Simulation summary

| formula | space group | system | method | remark | result |
|---|---|---|---|---|---|
| baddeleyite-type HfO2 | - | Cu substituting for Hf, net spin 1 μB at charge -2 and 0 μB at charge -3 | hybrid DFT (HSE06) | - | transition level above valence band (-2/-3) 4.36 eV; transition level below conduction band (-2/-3) 1.36 eV |
| a-InGaZnO (In:Ga:Zn = 2:1:3) | - | In atom (bonded to 5 O at 2.03 to 2.19 Å), defect-free, quenched sample 2 | HSE06 on r2SCAN geometries | such values missed their lab check, which had only other elements; a learned potential made the glass | quadrupole coupling C_Q of ¹¹⁵In -346 MHz |
| baddeleyite (ZrO2) | - | Ar interstitial defect, with the pure elements as reservoirs | r2SCAN with HSE06 band edges | a lower state may be missing; not checked against measurements | formation energy with Fermi level in mid gap 6.31 eV; most stable charge with Fermi level in mid gap 0.00 e |
| single Co adatom on Si-substituted Cu(100) (Si in 1/4 of the top layer) | - | - | transition-state theory on RPBE with r2SCAN+rVV10's prefactor | not checked against measurements; the adatom is metastable, as it's lower once it enters or rearranges the surface; the added element's arrangement is assumed | rate per path of hopping in the easiest direction (25 °C) 3.1e-06 s⁻¹; rate per path of hopping in the easiest direction (100 °C) 0.014 s⁻¹; rate per path of hopping in the easiest direction (250 °C) 210 s⁻¹; rate per path of hopping in the easiest direction (400 °C) 43000 s⁻¹ |
| α-cristobalite SiO2(101) with 4.9 NH2 per nm² | - | HfCl4 adsorbed, 1.63 nm² cell, gas at 10 Pa | transition-state theory on HSE06-D3(BJ)//r2SCAN+rVV10 | not checked against measurements; the slab has a lower form; the surface is metastable, as it has a lower form | log10 of the equilibrium fractional coverage by the intact molecule, ignoring reactions (250 °C) 0.0 |
| clean Si(100)-p(2×2) with buckled dimers | - | O atom (bonded to H and C) of intact adsorbed EtCOOH, coverage 0.85 per nm² | r2SCAN ΔSCF on r2SCAN+rVV10 geometries | not checked against measurements | core-level O 1s binding-energy shift (relative to O bonded to H and C in gaseous EtCOOH) -2.79 eV; initial-state part of the O 1s shift (relative to O bonded to H and C in gaseous EtCOOH) -0.38 eV; final-state (screening) part of the O 1s shift (relative to O bonded to H and C in gaseous EtCOOH) -2.41 eV |
| gallium-doped HfO2 in the polar Pca2_1 phase, Ga on 18.8% of cation sites with compensating V_O on 4.69% of O sites | - | stress-free, one quasi-random Hf26Ga6O61 cell | DFT (LDA) | not checked against measurements | Hill bulk modulus 189 GPa; Hill shear modulus 85 GPa |
| dissociative electron ionisation of an isolated WF5(NH2) molecule into WF5⁺, neutral NH2 and 2 outgoing electrons | - | - | PBE0-D3(BJ)//ωB97X-D3(BJ) | not checked against measurements | thermochemical threshold energy at 0 K 12.33 eV |
| reaction Ru(EtCp)(dmpd)* → Ru(dmpd)* + (EtCp)* on Ru(0001) precovered with 10.1 H per nm² | - | 1.59 nm² cell, dmpd: 2,4-dimethylpentadienyl | harmonic transition-state theory on rev-vdW-DF2 | this method missed its lab check on clean surfaces' barriers; the layer rearranges into a higher form than its reference, and a lower one may exist; the search may have missed a lower arrangement of the layer; any barrier to entering the layer is left out; DFT didn't follow the whole path; the saddle is mainly another motion than the bond's breaking; may be too fast, as any rise to the separated fragments isn't counted | log10 of the reaction probability per collision from the gas (300 °C, if the layer doesn't block it) -6.2 |
| YAl3N4 | Cm | interstitial B, an ordered alloy | DD-RSH-CAM | a lower state may be missing; a charge may not be stable; this method missed its lab check | transition level above valence band (+1/0) 3.66 eV; transition level below conduction band (+1/0) 0.61 eV; transition level above valence band (0/-1) 3.70 eV; transition level below conduction band (0/-1) 0.57 eV |
| ZnO | P63mc | wurtzite structure, in shear on (10-10) along [0001], other stresses relaxed | DFT (r2SCAN) | - | strain normal to the plane (at 21% shear strain) -2.9 %; strain normal to the plane (at 24.5% shear strain) -3.9 %; strain normal to the plane (at 28% shear strain) -5.1 % |
| SiICH2CHCH2* → CH2CHCH2* + SiI* step on the Si-terminated PtSi(011) surface, indexed with b < a < c | - | - | RPBE//rev-vdW-DF2 | - | activation barrier from the adsorbed reactant 0.57 eV |
| gallium zinc oxide (amorphous, 1 Ga per 1 Zn) | - | O atom (of a hydroxyl; neighbours Ga at 1.90 Å (which has 4 O), Zn at 2.14 Å (4 O), Zn at 2.33 Å (4 O); H at 0.989 Å; 0.99 Å from the defect) at interstitial H (charge +1; as a hydroxyl; nearest metals Ga at 2.4 Å, Ga at 2.6 Å, Zn at 2.6 Å, Zn at 2.6 Å and Zn at 2.6 Å) | HSE06 on r2SCAN geometries | such values missed their lab check; a learned potential made the glass; includes a lasting rearrangement of the glass | quadrupole coupling C_Q of ¹⁷O -5.36 MHz; field-gradient asymmetry η 0.12 |
| amorphous InGaZnO4 | - | Ga atom (bonded to 4 O; 2.66 Å from the defect) at interstitial H (charge -1; as a hydroxyl; nearest metals Zn at 2.4 Å, Ga at 2.7 Å, In at 2.8 Å, In at 2.9 Å and Zn at 3.3 Å) | DFT (r2SCAN) | not checked against measurements; a learned potential made the glass; metals trap two of the electrons, and in HSE06 such forms are almost never as stable as charge +1; includes a lasting rearrangement of the glass; without the cell's charged background, about 0.2 eV higher per unit of positive charge; with the core hole its sign may differ | initial-state Ga 1s binding-energy shift (relative to its element's mean in the defect-free film) 0.37 eV; initial-state Ga 1s binding-energy shift (relative to the same atom without the defect) 0.01 eV |
| otherwise bare Si(001)-(2×1) | - | reaction Cl* + H* → HCl(g) (recombinative desorption) at the two atoms of one dimer (Si-Cl and Ge-H), 2.36 nm² cell | HSE06-D3(BJ)//r2SCAN+rVV10 | not checked against measurements | reaction energy (to the separated products) 2.42 eV |
| gas-phase abstraction Ir(acac)(cod) + OH → Ir(CH3C(O)CHC(CH2)O)(cod) + H2O | - | acac: acetylacetonate, cod: 1,5-cyclooctadiene | transition-state theory with Eckart tunneling on PBE0-D3(BJ)//ωB97X-D3(BJ) | not checked against measurements; part of the path wasn't followed, so the barrier may be higher; overstated, as the saddle lies below the reactants | log10 of the rate constant in cm³ molecule⁻¹ s⁻¹ (100 °C, high-pressure limit) -10.6; log10 of the rate constant in cm³ molecule⁻¹ s⁻¹ (200 °C, high-pressure limit) -11.4; log10 of the rate constant in cm³ molecule⁻¹ s⁻¹ (300 °C, high-pressure limit) -11.8; log10 of the rate constant in cm³ molecule⁻¹ s⁻¹ (400 °C, high-pressure limit) -12.1 |
| AlMe2(OiPr) adsorbed on bare Rh(111) | - | coverage 1.01 per nm², intact | r2SCAN+rVV10 | partly dissociated, with a bond stretched by over 18%; at best metastable, as a reacted form is lower in r2SCAN+rVV10 | shortest bond from adsorbate Al to surface Rh 2.50 Å; shortest bond from adsorbate C to surface Rh 2.14 Å; shortest bond from adsorbate O to surface Rh 2.12 Å; largest change in Al-C bond length on adsorption 0.377 Å; largest change in Al-O bond length on adsorption 0.082 Å; largest change in C-O bond length on adsorption 0.014 Å |
| a-InGaZnO (In:Ga:Zn = 3:1:1) | - | In atom (bonded to 4 O and 1 H; to 5 O without the defect; 1.94 Å from the defect) at an O vacancy holding one H (charge +1; as H on metal; the missing O was bonded to 2 In and 2 Zn; nearest metals Zn at 2.0 Å, In at 2.1 Å, In at 2.4 Å, Zn at 2.6 Å and Zn at 3.1 Å) | LAK on r2SCAN geometries | such values missed their lab check, which had only other elements; a learned potential made the glass | quadrupole coupling C_Q of ¹¹⁵In -275 MHz |
| aqueous [Ru(C3H5NO2S)(H2O)3]⁺ | - | octahedral, doublet, ligand bound by 1 amine N, 1 carboxyl O and 1 thiol S; ligand, in any protonation state: L-cysteinate | ωB97M-V/SMD//B3LYP-D4 with no outer waters | - | Wiberg bond order from Ru to the ligand's carboxyl O 0.44; Wiberg bond order from Ru to the ligand's amine N 0.47; Wiberg bond order from Ru to the ligand's thiol S 1.04; lowest Wiberg bond order from Ru to water 0.21; highest Wiberg bond order from Ru to water 0.28 |
| zinc-blende InP | - | H interstitial defect complexed with an In vacancy, charge -2, C3v symmetry, local vibrational mode: the 3rd highest of 3, mostly of atoms other than the defect's H, in a phonon gap | HSE06 at r2SCAN's lattice | its lab check passed, but had no case like this | harmonic wavenumber (64-site cell, one k-point) 203 cm-1 |
| Pd_Te in free-standing monolayer 2H-MoTe2 | - | - | hybrid DFT (HSE06) | a hybrid suits the metal reservoir poorly; not checked against measurements | formation energy when neutral (from fcc Pd and solid Te) 1.93 eV |
| ScSi | Cmcm | Si on Sc's site paired with one Sc vacancy | PBEsol + transition-state theory with r2SCAN vibrations | the same calculation in r2SCAN missed its lab check on diffusion in compounds; its lowest form is 2 × Sc vacancy plus Si interstitial; a lower path may exist | log10 of the defect's own diffusion coefficient in cm²/s at 300 °C (along c) -18.1 |
| CH2CHO adsorbed on Mo(321) | - | - | rev-vdW-DF2 | - | net Bader charge on the adsorbate -1.08 e; work function change on adsorption (one adsorbate per 1.11 nm²) -0.13 eV; highest harmonic wavenumber of the adsorbate 3021 cm-1 |
| β-Si3N4 (0001) with surface densities of 6.0 nm⁻² for NH2 and 6.0 nm⁻² for NH | - | surface N atom (bonded to 2 H and Si, and to Hf of the adsorbate; donating an H bond to N; level with the adsorbate-free surface's top heavy atom) beside intact adsorbed Hf(OMe)4, coverage 0.67 per nm² | r2SCAN+rVV10 | - | shortest bond length N-H 1.02 Å; longest bond length N-H 1.03 Å; bond length N-Si 1.77 Å; bond length N-Hf (to the adsorbate) 2.34 Å; hydrogen-bond length from H to its acceptor (donated to N) 2.03 Å |
| second transition state in the aqueous cleavage of the Si-O bond of Si(CH3)3-OSi(OH)3 (a cluster model of a silylated oxide or low-k film) by water (helped by ethylenediamine) | - | 3 further explicit waters, etchant at 1 mol/L, associative path; at this point: Si-O breaks | ωB97M-V/SMD//B3LYP-D4 | - | Si-O Wiberg bond order (bond to the leaving group) 0.21; intrinsic atomic orbital charge on the central Si 1.52 e; intrinsic atomic orbital charge on the leaving O -1.06 e |
| slab model of the tetragonal Hf0.5Zr0.5O2 (001) surface (P42/nmc, free-standing, 8 cation layers) | - | indexed on a 3.6 × 3.6 × 5.2 Å cell, Hf and Zr in alternate planes, in-plane lattice relaxed, with areas as cut, bare | one-shot HSE06 on r2SCAN+rVV10 orbitals and geometries | not checked against measurements | energy of the crystal that it was cut from relative to the bulk monoclinic (P21/c) phase 125.5 meV per cation |
| Mo(C6H6) adsorbed on Si-terminated tetragonal MoSi2(112) | - | - | RPBE//rev-vdW-DF2 | the same calculation in rev-vdW-DF2 missed its lab check | formation energy (against Mo(s), CH4(g) and H2(g)) 6.07 eV |
| formation of AlCl2* and N(CH3)2* from Al(N(CH3)2)Cl2* on the Al3Ti(110) surface terminated by aluminum | - | - | r2SCAN+rVV10//rev-vdW-DF2 | the same calculation in rev-vdW-DF2 missed its lab check | activation barrier from the adsorbed reactant 1.02 eV; energy of the transition state relative to the gas-phase reactant -1.59 eV |
| amorphous Al2O3 with 7.2 OH groups/nm² | - | N atom (bonded to 2 H and C, and to Al of the surface) of intact adsorbed BuNH2, coverage 0.90 per nm² | PBEsol ΔSCF on r2SCAN+rVV10 geometries | not checked against measurements; one small patch, and a learned potential made the glass; the surface is metastable, as it has a lower form | core-level N 1s binding-energy shift (relative to N bonded to 2 H and C in gaseous BuNH2) 1.18 eV |
| Dy-substituted rutile TiO2 (8-f.u. supercell, 2 Dy_Ti, 1 oxygen vacancy) | - | lowest arrangement found, stress-free, space group Imm2 | r2SCAN+rVV10 | not checked against measurements | effective coordination number of Dy 5.9; largest displacement of Dy from its ideal site 0.16 Å; largest displacement of O from its ideal site 0.26 Å |
| bare TiN(100) | - | surface Ti atom (bonded to 5 N, and to O and Mo of the adsorbate; 0.1 Å above the adsorbate-free surface's top heavy atom) beside the adsorbed product of the step MoO2Cl2 → MoO2Cl* + Cl*, coverage 0.86 per nm² | PBEsol ΔSCF on r2SCAN+rVV10 geometries | its lab check passed, but had no case like this; the product may have lower forms | core-level Ti 2p3/2 binding-energy shift (relative to the substrate's own line) 0.04 eV |
| ZnEt2 adsorbed on bare In0.5Ga0.5As(110) | - | coverage 0.51 per nm², intact | rev-vdW-DF2//r2SCAN+rVV10 | the same calculation in r2SCAN+rVV10 missed its lab check; the alloy is an ordered stand-in | adsorption energy (negative if bound) -0.74 eV |